Calculated properties

Si0.5Ge0.5(100) 2×1 with a single Cl bonded to each dimer atom, etch step (*Si)2(*SiCl)GeCl + Cl(g) → Ge-Cl-Si, with the radical bridging the two atoms whose bond has parted (Cl• breaking the Ge-Si dimer bond, from the Ge side), site with one Ge atom initially bonded to one Cl (2.16 Å) and three Si (2.40, 2.41, 2.46 Å), 1.22 nm² surface cell | HSE06-D3(BJ)//r²SCAN+rVV10 (remark: not checked against measurements; one random arrangement of the alloy; without the halogen atom's spin-orbit coupling) | adsorption energy before reaction (negative if bound): -0.20 eV
Mo(CO)6 on α-cristobalite SiO2 (101) with 4.9 CH3 groups bonded to Si per square nanometre, adsorbed without dissociation, 0.61/nm² | RPBE-D3//r²SCAN+rVV10 (remark: not checked against measurements) | adsorption energy (negative if bound): -0.40 eV
a free-standing (101) film of 16 cation layers cut from polar orthorhombic (Pca21) Hf0.5Zr0.5O2, polar axis c, Hf and Zr in alternate planes, bare | r²SCAN+rVV10 (remark: not checked against measurements; it may have no barrier to the lower form; only metastable) | effective coordination number in cation layer 1 (counted from the polarization's positive face): 5.2 | effective coordination number in cation layer 2 (counted from the polarization's positive face): 6.6 | effective coordination number in cation layer 3 (counted from the polarization's positive face): 6.6 | effective coordination number in cation layer 4 (counted from the polarization's positive face): 6.6 | effective coordination number in cation layer 5 (counted from the polarization's positive face): 6.6 | effective coordination number in cation layer 6 (counted from the polarization's positive face): 6.5
interstitial N at the (114)[1-10] symmetric tilt grain boundary in C11b WSi2, area per solute atom of 0.82 nm² | RPBE (remark: not checked against measurements) | Rice-Wang change in the work of separation per solute atom (negative if embrittling) (solute at its most stable site on either fracture surface): -1.67 eV
polar orthorhombic (Pca21) HfO2 with Si on 6.25% of the cation sites, (111) film at -1% biaxial strain, one quasi-random Hf30Si2O64 cell | r²SCAN+rVV10 | volume per cation site: 32.73 Å³ | mean polar displacement of the anions from their fluorite sites: 0.204 Å | mean in-plane stress (positive if tensile): -3.3 GPa
the gas-phase reaction Al(CH3CH(CH2)CH3)2(CH2CHCH2) → Al(CH3CH(CH2)CH3)(CH2CHCH2)(CH3) + CH3CHCH2 | PBE0-D3(BJ) (remark: a bond opens before this saddle, over an unknown barrier) | magnitude of the transition state's imaginary frequency: 454 cm-1 | C-C distance in the transition state (breaking bond): 2.12 Å | Al-C distance in the transition state (breaking bond): 2.011 Å | Al-C distance in the transition state (forming bond): 2.146 Å
reaction Ru(tmm)(CO)3* → Ru(tmm)(CO)2* + CO* on Ru(0001) precovered with 10.1 O per nm², 1.59 nm² cell, tmm: trimethylenemethane | harmonic transition-state theory on r²SCAN+rVV10//rev-vdW-DF2 (remark: the same calculation in rev-vdW-DF2 missed its lab check on clean surfaces' barriers; may be too fast, as any rise to the separated fragments isn't counted) | log10 of the forward rate constant in s⁻¹ (200 °C): 10.5 | log10 of the forward rate constant in s⁻¹ (300 °C): 10.8 | log10 of the forward rate constant in s⁻¹ (400 °C): 11.1 | log10 of the reaction probability per collision from the gas (300 °C, if the layer doesn't block it): 0.0
Mo(NH2)(HF)F* → Mo(NH2)F* + HF* on the Mo/N-terminated β-Mo2N(001) surface | rev-vdW-DF2 (remark: this method missed its lab check) | activation barrier from the adsorbed reactant: 0.10 eV
amorphous Si3N4 film surface with NH2 and NH site densities of 4.3 and 4.3 nm⁻², respectively, reaction [C7H5O2]* + MoO2Cl2 → Cl* + [C7H5O2]MoO2Cl at a full inhibitor layer of benzoic acid (bound by PhCOOH + NH2* → C7H5O2* + NH3; 4.3 per nm²), 1.16 nm² slab cell, gas phase at 10 Pa | transition-state theory on rev-vdW-DF2//r²SCAN+rVV10 (remark: not checked against measurements; a higher saddle may lie on the way; its edge-sharing tetrahedra may be unusually reactive; one patch of a glass that a learned potential made; the slab has a lower form; with estimated vibrations) | log10 of the net rate per site in s⁻¹, ignoring competing reactions (250 °C): -24.1 | log10 of the net rate per site in s⁻¹, ignoring competing reactions (400 °C): -18.8 | log10 of the net rate per site in s⁻¹, ignoring competing reactions (550 °C): -15.4
niobium (Nb), migration of the W_Nb–V_Nb pair, path: the lowest for long-range travel | r²SCAN (remark: an unconfirmed saddle) | migration barrier: 1.37 eV
gas-phase ion-pair formation e⁻ + Pd(allyl)2 → Pd(allyl)⁺ + allyl⁻ + e⁻ | B2GP-PLYP-D3(BJ)//ωB97X-D3(BJ) (remark: not checked against measurements) | thermochemical threshold energy at 0 K: 8.95 eV
one Al atom on a free-standing 1H-MoSe2 monolayer with a top-bottom Se vacancy pair at the closest possible separation | rev-vdW-DF2 on r²SCAN+rVV10 geometries (remark: the same calculation in r2SCAN+rVV10 missed its lab check) | binding energy (at its deepest site, against the free atom, positive if bound): 2.22 eV | energy relative to the free atom (at the transition state for passing through): -0.71 eV | energy relative to an adatom on the pristine sheet (at its deepest site): -0.95 eV | energy relative to an adatom on the pristine sheet (at the transition state for passing through): 0.55 eV
(Al,Ga):ZrO2, tetragonal P42/nmc, 6.25% Al plus 6.25% Ga cation-site substitution with compensating vacancies on 3.12% of O sites, zero pressure, one Zr28Al2Ga2O62 SQS | LDA (remark: the same calculation in r2SCAN+rVV10 missed its lab check; the polar phase is strongly distorted; the tetragonal cell is distorted, and is tetragonal only on average) | energy relative to the polar Pca21 phase: -37.3 meV per formula unit
nickel monosilicide (NiSi) (space group Pnma), isolated 0.84 nm thick (001) slab, 12 atomic planes, both surfaces ending in Si 0.59 Å above the adjacent Ni plane as cut, ordered N overlayer adsorbed on the upper surface at a coverage of 5.9 atoms nm⁻² | r²SCAN (remark: this method missed its lab check on elements' work functions) | work function (mean of the top and bottom faces): 4.70 eV
dinickel silicide (Ni2Si) (space group Pnma), isolated 0.7 nm thick (001) slab, 12-atomic-layer slab, both surfaces Ni-terminated, unrelaxed spacing of 0.64 Å to the subsurface Si layer, T = 300 K, transport along [100] | r²SCAN (remark: not checked against measurements) | ballistic conductance per width: 6.06 G₀/nm | ballistic conductance per cross-sectional area: 0.669 ×10¹⁵ S/m² | ratio to the bulk's ballistic conductance per area: 0.984 | ratio to the bulk's conductivity (at the same constant relaxation time): 0.931
the gas-phase dissociative ionization e⁻ + PhNMe2 → C7H8N (SMILES C[N]c1ccccc1) + CH3⁺ + 2 e⁻, parent molecule: N,N-dimethylaniline | r²SCAN-D4//ωB97X-D3(BJ) | thermochemical threshold energy at 0 K: 12.76 eV
amorphous HfO2 with 6.7 OH per nm², reaction O-H* + HfCl4 → O-HfCl3* + HCl at a full inhibitor layer of bis(dimethylamino)dimethylsilane (bound by SiMe2(NMe2)2 + H* → SiC4H12N* + C2H7N; 1.7 per nm²), 1.19 nm² cell, gas at 10 Pa | transition-state theory on ωB97M-V//r²SCAN+rVV10 (remark: not checked against measurements; one patch of a glass that a learned potential made; with estimated vibrations) | Arrhenius activation energy of the reaction from the adsorbed state (250 °C): 1.61 eV | log10 of the rate constant of the reaction from the adsorbed state in s⁻¹ (250 °C): -2.4 | log10 of the reaction probability per collision (250 °C): 0.0
the gas-phase dissociation CHFCl2 → CHCl2 + F | ωB97M-V//ωB97X-D3(BJ) (remark: not checked against measurements) | bond dissociation energy at 0 K: 4.65 eV
a free-standing (101) film of 4 cation layers cut from anatase (I41/amd) TiO2, 2×1 cell, with 4 H2O taken up on each face per 39 Å² cell | one-shot HSE06 on r²SCAN+rVV10 orbitals and geometries (remark: not checked against measurements; these methods wrongly put other TiO2 phases below rutile) | energy relative to the bulk rutile (P42/mnm) phase and free H2O at 0 K: -248.7 meV per cation | energy of the crystal that it was cut from relative to the bulk rutile (P42/mnm) phase: -90.5 meV per cation
IGZO (InGaZnO4) (space group P2/m), V_Ga defect, ordered cation sublattice, most stable configuration taken separately for each charge state | HSE06 (remark: a doubtful state; not checked against measurements) | transition level above valence band (0/-3): 1.68 eV
polar o-ZrO2 with 12.5% of the cations replaced by Ti, (111) film, -2% biaxial strain, Zr28Ti4O64 SQS cell, single domain, axis 1 = long axis, axis 3 ∥ P (fluorite reference) | PBEsol (remark: not checked against measurements) | piezoelectric constant e33: -2.22 C/m² | piezoelectric constant e31: -1.87 C/m² | piezoelectric constant e32: -2.33 C/m² | piezoelectric constant e15: -0.33 C/m² | piezoelectric constant e24: 0.93 C/m²
breaking of the Sn-O bond in a cluster model of SnO2, Sn(OH)3-OSn(OH)3, on reaction with HCl in the aqueous phase, pathway with the new ligand coordinating to the metal first, 3 additional explicit waters, preformed etchant complex at 1 mol/L | ωB97M-V/C-PCM//B3LYP-D4 (remark: this method missed its lab check; includes the metal's uptake of water; the metal may hold too few waters; forms with a further bridge, which can be much lower, were left out) | Gibbs energy of the reactant complex relative to the separated reactants (25 °C): -110.1 kJ/mol | Gibbs energy of the first transition state relative to the separated reactants (Sn-Cl forms and H transfer, 25 °C): -85.5 kJ/mol | Gibbs energy of the intermediate relative to the separated reactants (with the bond whole and a new group other than water on the metal, 25 °C): -147.2 kJ/mol | Gibbs energy of the second transition state relative to the separated reactants (Sn-O breaks, 25 °C): -104.5 kJ/mol | Gibbs energy of the product complex relative to the separated reactants (25 °C): -112.2 kJ/mol
WF6 adsorbed on fluorinated bixbyite Y2O3(111) with 3.1 bridging F per nm², adsorbed without dissociation, 0.52/nm² | r²SCAN+rVV10 | shortest bond from adsorbate F to surface Y: 2.40 Å | shortest bond from adsorbate W to surface O: 1.83 Å | largest change in W-F bond length on adsorption: 0.163 Å
P21/c ZrO2 doped with 12.5% Ge on cation sites, the dopants filling adjacent cation planes in turn perpendicular to the b axis of the polar phase, fully relaxed Zr28Ge4O64 supercell | r²SCAN+rVV10 (remark: the monoclinic phase is strongly distorted) | mean static permittivity (at fixed strain): 19.2 | lowest principal static permittivity (at fixed strain): 16.5 | middle principal static permittivity (at fixed strain): 19.7 | highest principal static permittivity (at fixed strain): 21.3